* cubic Ti-Ru-Ir-Al compound TiRuIrAl [F-43m, No. 216]: PBEsol volume 14 Å³/atom